| formula | symmetry | theory | average Bader volume per Hg atom [Å3] | average Bader volume per Cd atom [Å3] | average Bader volume per S atom [Å3] |
|---|---|---|---|---|---|
| HgCd4S5 | R3m | r²SCAN+rVV10 | 25.0 | 20.6 | 28.8 |